Computed values

[r2SCAN+U] Ba2TbWO6 [#12]: formation energy from the elements = -3.15 eV atom⁻¹
[DFT (r2SCAN)] SmTbN2 [#166]: formation energy from the elements = -1.84 eV atom⁻¹
[DFT (r2SCAN)] BaPd2Ga [R-3m]: formation energy from the elements = -0.72 eV atom⁻¹
[r2SCAN+rVV10] GaSiAsTe [#156]: formation energy from the elements = -0.18 eV atom⁻¹
[DFT (r2SCAN)] RbBa2PuO6 [#14]: formation energy from the elements = -2.74 eV atom⁻¹
[DFT (r2SCAN)] Ag4PoSe [#38]: formation energy from the elements = -0.03 eV atom⁻¹
[DFT (r2SCAN)] Fe2Co2Al [R-3m]: formation energy from the elements = -0.28 eV atom⁻¹
[DFT (r2SCAN)] TaNb4Rh5 [#123]: formation energy from the elements = -0.46 eV atom⁻¹